monoclinic CrFe2Pd8(100) surface (No. 12), t_film = 13.2 Å / rMS-RPBEl (remark: not the ground state) / magnetic moment 1.11 Bohr magnetons per atom
Ti3Sn, (110) film, about 10 Å thick, with Si for the outermost Sn / PBEsol (remark: doubtful) / magnetic moment 0.10 Bohr magnetons per atom
tetragonal RhCo4(101) surface (No. 139), t_film = 10.1 Å / PBEsol / magnetic moment 1.47 Bohr magnetons per atom
CsVI3 (P63/mmc), (10-10) surface, 20.7 Å film / mBEEF (remark: not the ground state) / magnetic moment 0.60 Bohr magnetons per atom